Calculated properties

Task: estimate the HSE06-D3(BJ)//r2SCAN+rVV10 with a CCSD(T) cluster correction result for the reaction GeCl4(g) + H* → GeCl3* + HCl(g) (exchange with a surface group; the two bonds swap partners) at a surface Si atom on hydrogen-covered silicon (111) surface (1.15 nm² cell) (remark: not checked against measurements).
Answer: activation barrier relative to the adsorbed state 2.54 eV, saddle-point energy relative to the separated reactants 2.15 eV, backward barrier from the adsorbed products 2.70 eV and overall barrier height, largest energy difference between any state and a later, higher one, counting desorption 2.54 eV

Q: What does r²SCAN give for a vacancy on the Si sublattice neighboring a B-for-Si substitution (V_Si–B_Si) in zinc-blende SiGe (an ordered alloy, charge 0, Cs symmetry, local vibrational mode: the 2nd highest of 3) (remark: the cell may be too small; may depend on the cell's size and k-points)?
A: The proportion of the vibrational mode's kinetic energy localised on the boron of the defect is 0.93, the greater of the fractional contributions to the mode kinetic energy from the 2 Ge neighbours 2.14 Å away from the B of the defect is 0.03, the squared amplitude of the normalised mass-weighted eigenvector on a Ge atom 2.14 Å from the defect B, smaller of 2 such values is 0.03 and the angular deviation from ⟨110⟩ of the motion of the boron atom in the defect is 0 °.